formula; symmetry; theory; result
Zn2MnSe3; Cc; DFT (r2SCAN); distance to the next valence band of its spin 0.01 eV
trigonal VSnCl6; P-31c; r2SCAN+U+rVV10; distance to the next valence band of its spin 0.00 eV
lenaite (silver iron sulfide); -; DFT (r2SCAN); distance to the next valence band of its spin 0.02 eV
triclinic C18H32CuN2O16; P-1; r2SCAN+rVV10; "distance to the next valence band of its spin 0.96 eV; distance to the valence top of the other spin 0.40 eV"
Ba3CoO5; I4/mcm; r2SCAN+U; distance to the next valence band of its spin 0.00 eV
monoclinic MnCaO2Br; C2/m; r2SCAN+U; distance to the next valence band of its spin 0.45 eV
Ba4SrU3O12; C2; r2SCAN+U; "distance to the next valence band of its spin 0.33 eV; distance to the valence top of the other spin 2.60 eV"
rhombohedral PaAc3K3S8; R-3m; r2SCAN+rVV10; "distance to the next valence band of its spin 2.38 eV; distance to the valence top of the other spin 2.40 eV"
Ca2V2O7(O2); C2/c; DFT (r2SCAN); distance to the next valence band of its spin 0.01 eV
LiMn(CO3)(SO4); P21; r2SCAN+U; distance to the next valence band of its spin 0.04 eV
tetragonal NpFr2S4; I4/mmm; r2SCAN+rVV10; distance to the next valence band of its spin 0.00 eV
orthorhombic U2O2Cl4F; Cmmm; r2SCAN+U; distance to the next valence band of its spin 0.92 eV
monoclinic NpBa2Na3S6; C2/m; r2SCAN+rVV10; distance to the next valence band of its spin 0.16 eV
NiSnO3; R-3; r2SCAN+U; distance to the next valence band of its spin 0.00 eV
rhombohedral Mn3GeBr8; R-3m; r2SCAN+U+rVV10; distance to the next valence band of its spin 0.07 eV
orthorhombic CoY2BaO5; Pnma; r2SCAN+U; distance to the next valence band of its spin 0.00 eV
orthorhombic CrTlNa2F8; Cmmm; r2SCAN+U; distance to the next valence band of its spin 0.00 eV
orthorhombic VNiMg14O16; Pmmm; r2SCAN+U; distance to the next valence band of its spin 0.00 eV
tetragonal CoPbNa2O4; I-4; r2SCAN+U; "distance to the next valence band of its spin 0.24 eV; distance to the valence top of the other spin 0.15 eV"
orthorhombic MoK2RbO4; Fmm2; r2SCAN+U; distance to the next valence band of its spin 2.78 eV
orthorhombic ZnGdRbSe3; Cmcm; r2SCAN+rVV10; distance to the next valence band of its spin 0.00 eV
monoclinic TcI3Br; P21/m; r2SCAN+rVV10; distance to the next valence band of its spin 0.01 eV
monoclinic CrPb2SrCl8; P2/m; r2SCAN+U+rVV10; distance to the next valence band of its spin 0.98 eV
RbGdTe2O8; C2/c; DFT (r2SCAN); distance to the next valence band of its spin 0.02 eV
Tl4NpTe4; C2/m; r2SCAN+rVV10; distance to the next valence band of its spin 0.13 eV
Na2Mn3Cl8; R-3m; r2SCAN+U; distance to the next valence band of its spin 0.00 eV
monoclinic Mn4La3CaO10; Pc; r2SCAN+U; distance to the next valence band of its spin 0.36 eV
monoclinic NpMgTl2Se4; P2/m; r2SCAN+rVV10; distance to the next valence band of its spin 0.42 eV
rhombohedral MoU3Na4N8; R-3m; DFT (r2SCAN); distance to the next valence band of its spin 0.01 eV
triclinic CuAgF3; P-1; DFT (r2SCAN); distance to the next valence band of its spin 0.00 eV
Mg4FeO5; P-1; r2SCAN+U; distance to the next valence band of its spin 1.07 eV
triclinic FeCuIBr3; P1; r2SCAN+U+rVV10; distance to the next valence band of its spin 0.00 eV